Simulation summary

formula, space group, system, method, remark, result, experiment
SrCd₂O₃, P3̄m1, -, PBEsol, -, E_f -1.6 eV atom⁻¹, -
AgZn2InS4, I-42m, -, PET-MAD-S 1.6 (machine-learned potential), -, average volume per atom 22 Å³/atom, -
LaCuIn2Si, Imm2, -, r2SCAN, -, average volume per atom 22 Å³/atom, -
YAgSeS, P3m1, -, HSE06, without LO-TO splitting, highest phonon wavenumber at q = 0 (without LO–TO splitting) 325 cm^-1, -
FePtNi₁₀, C2/m, -2.4% uniaxial strain along [010], r2SCAN+rVV10, -, density of states within about 0.4 eV of the Fermi energy 0.947 states/eV per atom; spin polarization ratio near the Fermi energy -69.82 %; maximum local spin moment 3.244 μ_B, -
Hf₂CS, R3̄m, -, r2SCAN-L, -, average volume per atom 15 Å³/atom, -
YAuNi, Imma, -, MACE-MPA-0 (machine-learned potential), -, E_f -0.5 eV atom⁻¹, -
Sr₂CaIn₃Bi₆, C2/m, -, PET-MAD-S 1.6 (machine-learned potential), -, B0 38 GPa, -
davemaoite (CaSiO₃), Pm3̄m, +1.5% biaxial strain in the (110) plane, r2SCAN, -, calculated bandgap energy 4.5 eV, -
TiF, R3̄m, "+2% biaxial strain in the (0001) plane, other dimensions held", rVV10, "doubtful: the average over energy may be far from the value at the Fermi level itself, and can even change the other way", density of states within about 0.2 eV of the Fermi energy 0.449 states/eV per atom; mean Fermi speed 1.103 10⁵ m/s, -
Ti3Pt2Si, P4/mmm, on the lattice of Ti3Pt2Ga, HSE06, -, calculated bandgap energy 0.0 eV, -
Sn₃SeS₅, P3m1, "+1.5% biaxial strain in the (0001) plane, other dimensions held", evGW0@r2SCAN, -, calculated bandgap energy 2.0 eV, -
Sc₃S₂, R3̄m, +1.2% uniaxial strain along [0001], HISS, -, density of states within about 0.2 eV of the Fermi energy 0.521 states/eV per atom, -
Sc3Pd2Ga3Si, P-62m, -, PBEsol, -, mass density 6.367 g/cc; nearest-neighbor distance averaged over all atoms 2.655 Å; a-axis lattice constant 7.078 Å; lattice parameter c 3.516 Å; mean Ga-site bond distance (CN = 4) 2.605 Å, -
SrCoO6Br, P312, -, r2SCAN, -, lowest Γ-point phonon frequency excluding acoustic modes (imaginary reported as negative) 126.5 cm^-1, -
Y₁₀ZnIn, I4/mmm, -, PBEsol, -, E_f -0.1 eV atom⁻¹, -
Sr₂RuGa, R3m, -0.75% biaxial strain in the (0001) plane, r2SCAN+rVV10, -, density of states within about 0.2 eV of the Fermi energy 0.767 states/eV per atom; mean Fermi speed 3.963 10⁵ m/s; energy relative to the unstrained structure 1.339 meV per atom; mean biaxial stress (tension positive) -0.915 GPa, -
CdIn2SnO6, R-3, -, PET-OMAD-S (machine-learned potential), -, lowest Γ-point phonon frequency excluding acoustic modes (imaginary reported as negative) 82.55 cm^-1, -
chalcopyrite ZnGeP₂, I4̄2d, "+3.6% biaxial strain in the (001) plane, other dimensions held", PBEsol, -, calculated minimum direct energy gap 0.850 eV, "unstrained ZnGeP2 (chalcopyrite, I-42d): smallest direct gap 2.37 eV (300 K, A transition, pseudodirect material)"
MgYScHfO₆, R3, "-3.6% biaxial strain in the (0001) plane, other dimensions held", MACE-MPA-0+D3(BJ) (machine-learned potential), -, energy relative to the unstrained structure 42.14 meV per atom; mean biaxial stress (tension positive) -16.70 GPa, -
LiMoOsAl, F4̄3m, -, HSE06, -, Poisson's ratio (Hill) 0.285; aggregate compressional wave velocity VP 5.994 km/s; transverse sound velocity vt of the polycrystalline aggregate 3.285 km/s; Debye characteristic temperature from elastic data 457.1 K, -
BaAuAgSnGe, C2, -, optPBE-vdW, -, density of states within about 0.4 eV of the Fermi energy 0.419 states/eV per atom, -
ZnInGaTe₄, I4̄, -, r2SCAN, -, mass density 5.552 g/cc; nearest-neighbor distance averaged over all atoms 2.672 Å; a-axis lattice constant 6.100 Å; lattice parameter c 12.22 Å; mean Te-site bond distance (CN = 3) 2.709 Å, -
LaZnCd, P6₃/mmc, -, HSE06, -, transverse sound velocity vt of the polycrystalline aggregate 1.844 km/s; Debye characteristic temperature from elastic data 208.6 K, -